Calculated properties

| formula | case | method | remark | areal density of contacts from the film's B to the electrode's Ta [per nm²] | shortest length of contacts from the film's B to the electrode's Ta [Å] | mean length of contacts from the film's B to the electrode's Ta [Å] |
|---|---|---|---|---|---|---|
| (0001)-oriented wurtzite Al0.86B0.14N between short-circuited tantalum-terminated TaN(111) electrodes | 8 cation planes thick, ordered alloy with zigzag chains of the rarer cation, rock-salt TaN strained to fit the film, single domain, at the interface that the polarization points away from | r2SCAN+rVV10 | not checked against measurements; an interface reacted | 3.6 | 2.89 | 2.94 |